Task: estimate the r²SCAN result for Ti2Nb3Zn3 (Pmmm, #47).
Answer: nearest neighbours (Nb–Zn) 2.76 Å and nearest neighbours (Ti–Zn) 2.78 Å

Q: What does r²SCAN+rVV10 give for BaPb2CdBr8 (P2/m)?
A: The nearest neighbours (Cd–Br) is 2.76 Å, the nearest neighbours (Pb–Br) is 3.02 Å and the nearest neighbours (Ba–Br) is 3.17 Å.

Q: What does r²SCAN+rVV10 give for C14H20AuNS (P-1, #2)?
A: The nearest neighbours (H–C) is 1.08 Å, the nearest neighbours (N–C) is 1.16 Å, the nearest neighbours (C–C) is 1.39 Å, the nearest neighbours (C–S) is 1.77 Å and the nearest neighbours (Au–C) is 1.95 Å.

Q: What does r²SCAN give for La2Sc (P-62m)?
A: The nearest neighbours (La–Sc) is 3.42 Å.

Task: estimate the r²SCAN result for RhSn (P6/mmm, #191).
Answer: nearest neighbours (Rh–Sn) 2.69 Å

Task: estimate the r²SCAN result for Cs2PtF6 (Fm-3m).
Answer: nearest neighbours (Pt–F) 1.95 Å and nearest neighbours (Cs–F) 3.21 Å

Q: What does r²SCAN give for HfZr2Fe (C2/m, #12)?
A: The nearest neighbours (Zr–Fe) is 2.60 Å and the nearest neighbours (Hf–Fe) is 2.66 Å.

Q: What does r²SCAN give for ScFeRh4Al2 (P4/mmm, #123)?
A: The nearest neighbours (Fe–Rh) is 2.59 Å, the nearest neighbours (Rh–Al) is 2.59 Å and the nearest neighbours (Sc–Rh) is 2.67 Å.

Q: What does r²SCAN+rVV10 give for NaTl3Ce2Se6 (C2/m, #12)?
A: The nearest neighbours (Ce–Se) is 2.84 Å, the nearest neighbours (Na–Se) is 3.00 Å and the nearest neighbours (Tl–Se) is 3.21 Å.

Task: estimate the r²SCAN result for Ag3F2 (I4/mmm, #139).
Answer: nearest neighbours (Ag–F) 2.57 Å

Q: What does r²SCAN+rVV10 give for Au2ZrTe3 (C2/m, #12)?
A: The nearest neighbours (Au–Te) is 2.66 Å and the nearest neighbours (Zr–Te) is 2.90 Å.

Q: What does r²SCAN give for Mg3Ir3Cu2B (P-62m)?
A: The nearest neighbours (Ir–B) is 2.22 Å and the nearest neighbours (Mg–Cu) is 2.57 Å.

Task: estimate the r²SCAN result for HfTiW (Imma, #74).
Answer: nearest neighbours (W–W) 2.61 Å, nearest neighbours (Ti–W) 2.68 Å and nearest neighbours (Hf–Ti) 3.10 Å

Q: What does r²SCAN give for ordered Mg0.5Zn0.5S (P-4m2, #115)?
A: The nearest neighbours (Zn–S) is 2.35 Å and the nearest neighbours (Mg–S) is 2.43 Å.

Task: estimate the r²SCAN+U result for CaFeGaO4 (Cmcm).
Answer: nearest neighbours (Ga–O) 1.83 Å, nearest neighbours (Fe–O) 1.88 Å and nearest neighbours (Ca–O) 2.34 Å

Q: What does r²SCAN+U+rVV10 give for CuRuO4 (I41/a, #88)?
A: The nearest neighbours (Ru–O) is 1.75 Å and the nearest neighbours (Cu–O) is 2.00 Å.

Q: What does r²SCAN give for NbNiRhZn (F-43m, #216)?
A: The nearest neighbours (Nb–Ni) is 2.63 Å, the nearest neighbours (Nb–Rh) is 2.63 Å and the nearest neighbours (Ni–Zn) is 2.63 Å.

Q: What does r²SCAN give for Eu2MgTcO6 (C2/m, #12)?
A: The nearest neighbours (Tc–O) is 1.96 Å, the nearest neighbours (Mg–O) is 2.03 Å and the nearest neighbours (Eu–O) is 2.37 Å.

Q: What does r²SCAN+U give for KNiAl2(PO4)3·2H2O (C2/c, #15)?
A: The nearest neighbours (H–O) is 0.98 Å, the nearest neighbours (P–O) is 1.52 Å, the nearest neighbours (Al–O) is 1.77 Å, the nearest neighbours (Ni–O) is 2.00 Å and the nearest neighbours (K–O) is 2.80 Å.

Task: estimate the r²SCAN+rVV10 result for Ba2LaSe3 (P-3m1, #164).
Answer: nearest neighbours (La–Se) 3.09 Å and nearest neighbours (Ba–Se) 3.24 Å

Task: estimate the r²SCAN result for CoSnSb (Pmn21, #31).
Answer: nearest neighbours (Co–Sb) 2.52 Å and nearest neighbours (Co–Sn) 2.60 Å

Task: estimate the r²SCAN result for TbErAg2S4 (Cmm2, #35).
Answer: nearest neighbours (Ag–S) 2.59 Å, nearest neighbours (Er–S) 2.73 Å and nearest neighbours (Tb–S) 2.76 Å

Task: estimate the r²SCAN result for TaNb5Mo6 (Immm, #71).
Answer: nearest neighbours (Nb–Mo) 2.78 Å and nearest neighbours (Ta–Mo) 2.79 Å

Task: estimate the r²SCAN result for BaAuIn6 (P4/mmm, #123).
Answer: nearest neighbours (In–In) 2.79 Å, nearest neighbours (Au–In) 2.90 Å and nearest neighbours (Ba–In) 3.77 Å

Task: estimate the r²SCAN result for Ca10(AsO4)6Se (P-3, #147).
Answer: nearest neighbours (As–O) 1.68 Å, nearest neighbours (Ca–O) 2.33 Å and nearest neighbours (Ca–Se) 3.07 Å

Q: What does r²SCAN give for Y2Zn7Ga (P-4m2, #115)?
A: The nearest neighbours (Zn–Zn) is 2.39 Å, the nearest neighbours (Zn–Ga) is 2.51 Å and the nearest neighbours (Y–Zn) is 3.15 Å.

Task: estimate the r²SCAN result for MnFe14Co (Cmmm).
Answer: nearest neighbours (Fe–Fe) 2.45 Å, nearest neighbours (Fe–Co) 2.47 Å and nearest neighbours (Mn–Fe) 2.49 Å

Q: What does r²SCAN give for Ca2SiO4 (C2/c, #15)?
A: The nearest neighbours (Si–O) is 1.63 Å and the nearest neighbours (Ca–O) is 2.24 Å.

Q: What does r²SCAN give for Ag2HgZnF6 (P21/c)?
A: The nearest neighbours (Zn–F) is 2.02 Å, the nearest neighbours (Hg–F) is 2.29 Å and the nearest neighbours (Ag–F) is 2.40 Å.

Task: estimate the r²SCAN result for Mo6Cr7 (R-3m, #166).
Answer: nearest neighbours (Cr–Cr) 2.39 Å, nearest neighbours (Mo–Mo) 2.47 Å and nearest neighbours (Mo–Cr) 2.67 Å

Q: What does r²SCAN give for Ca3Au3Ga2 (Cmcm, #63)?
A: The nearest neighbours (Au–Ga) is 2.58 Å, the nearest neighbours (Ca–Au) is 3.06 Å and the nearest neighbours (Ca–Ga) is 3.14 Å.

Task: estimate the r²SCAN result for SrNiH4 (Cmcm).
Answer: nearest neighbours (Ni–H) 1.59 Å and nearest neighbours (Sr–H) 2.41 Å